Simulation summary

Crystal & Space group & System & Theory & Remark & Result \\
\hline
triclinic Ag(C$_{2}$H$_{6}$N$_{2}$S)(CN) & P-1 & - & r2SCAN and r2SCAN+rVV10 & - & ω$_{LO}$,max 3483 cm^-1 \\
orthorhombic BaThBr$_{6}$ & Pmma & holes & HSE06 + SOC & - & peak τ-scaled power factor σS²/τ at 300 K 5.1 ×10¹⁰ W/(m K² s); peak τ-scaled power factor σS²/τ at 600 K 9.3 ×10¹⁰ W/(m K² s); peak τ-scaled power factor σS²/τ at 900 K 12 ×10¹⁰ W/(m K² s) \\
C2H3KS3 & P21/c & holes & r2SCAN + SOC & The holes are so heavy that they may hop rather than move in bands, which the calculation assumes & Seebeck coefficient (1e+18 cm⁻³ doping, 300 K) 746 μV K⁻¹; Seebeck coefficient (1e+19 cm⁻³ doping, 300 K) 548 μV K⁻¹; Seebeck coefficient (1e+20 cm⁻³ doping, 300 K) 349 μV K⁻¹; Seebeck coefficient (1e+21 cm⁻³ doping, 300 K) 146 μV K⁻¹ \\
SiAs4Te7 & P-3m1 & - & r2SCAN+rVV10 & - & As–Te nearest-neighbor distance 2.82 angstrom; Si–Te nearest-neighbor distance 2.86 angstrom \\
triclinic IrSi$_{3}$As$_{2}$ & P1 & - & r2SCAN & - & vib. free energy (50 K) 48 meV atom⁻¹; vib. free energy (100 K) 46 meV atom⁻¹; vib. free energy (200 K) 34 meV atom⁻¹; vib. free energy (298 K) 13 meV atom⁻¹; vib. free energy (600 K) -91 meV atom⁻¹; vib. free energy (1000 K) -287 meV atom⁻¹ \\
rhombohedral AlIrF$_{6}$ & R-3 & 600 K & r2SCAN & - & 50% quantile of the κ$_{L}$-weighted phonon frequency distribution for a 100 nm grain size 80 cm^-1; 90% quantile of the κ$_{L}$-weighted phonon frequency distribution for a 100 nm grain size 264 cm^-1 \\
hexagonal Na$_{6}$ZnS$_{4}$ & P6$_{3}$mc & - & r2SCAN & - & frequency of the strongest IR mode 206 cm^-1; absolute infrared intensity of the most intense band 616 km/mol; sum of infrared (IR) band intensities 2399 km/mol; ω$_{LO}$,max 327 cm^-1 \\
cubic MgPdAgIn & F-43m & - & r2SCAN & - & phonon energy at which the cumulative resistivity at 77 K reaches 50% of its total 8.4 meV \\
monoclinic KLiMnO$_{2}$ & C2/m & - & r2SCAN+U and HSE06 & - & ω$_{LO}$,max 631 cm^-1 \\
orthorhombic CoPS & Pca2$_{1}$ & - & r2SCAN & signs depend on the cell's orientation & piezoelectric modulus d$_{15}$ 0.7 pC/N; piezoelectric modulus d$_{24}$ 0.3 pC/N; piezoelectric modulus d$_{31}$ 0.5 pC/N; piezoelectric modulus d$_{32}$ -0.3 pC/N; piezoelectric modulus d$_{33}$ -0.1 pC/N \\
orthorhombic VOCl & Pmmn & - & r2SCAN+U+rVV10 & - & V–O nearest-neighbor distance 1.96 angstrom; V–Cl nearest-neighbor distance 2.37 angstrom \\
CsCrO3Cl & Pnma & - & r2SCAN & - & rms displacement of Cs along the a axis at 298 K 0.175 angstrom; u$_{rms}$(Cs) along b at 298 K 0.174 angstrom; root-mean-square displacement of cesium along the c axis at 298 K 0.165 angstrom; rms displacement of Cr along the a axis at 298 K 0.149 angstrom; u$_{rms}$(Cr) along b at 298 K 0.158 angstrom; root-mean-square displacement of chromium along the c axis at 298 K 0.154 angstrom \\
triclinic Mg$_{4}$ZrN$_{4}$ & P-1 & holes & HSE06 + SOC & - & Seebeck coefficient (1e+18 cm⁻³ doping, 900 K) 797 μV K⁻¹; Seebeck coefficient (1e+19 cm⁻³ doping, 900 K) 598 μV K⁻¹; Seebeck coefficient (1e+20 cm⁻³ doping, 900 K) 401 μV K⁻¹; Seebeck coefficient (1e+21 cm⁻³ doping, 900 K) 208 μV K⁻¹ \\
orthorhombic Ag$_{2}$AlF$_{5}$ & Immm & holes & r2SCAN + SOC & The holes are so heavy that they may hop rather than move in bands, which the calculation assumes & peak τ-scaled power factor σS²/τ at 300 K 9.7 ×10¹⁰ W/(m K² s); peak τ-scaled power factor σS²/τ at 600 K 15 ×10¹⁰ W/(m K² s); peak τ-scaled power factor σS²/τ at 900 K 16 ×10¹⁰ W/(m K² s) \\
NaLi3Si6 & Pnma & - & HSE06 + SOC & - & intrinsic electrical conductivity divided by the relaxation time at 300 K 0.00033 ×10¹⁸ per Ω m s; intrinsic electrical conductivity divided by the relaxation time at 600 K 0.079 ×10¹⁸ per Ω m s; intrinsic electrical conductivity divided by the relaxation time at 900 K 0.60 ×10¹⁸ per Ω m s \\
rhombohedral GaAlSb$_{2}$ & R3m & holes & HSE06 + SOC & - & max. power factor/τ (Seebeck magnitude ≥ 100 μV/K, T = 600 K) 15 ×10¹⁰ W/(m K² s); max. power factor/τ (Seebeck magnitude ≥ 100 μV/K, T = 900 K) 31 ×10¹⁰ W/(m K² s) \\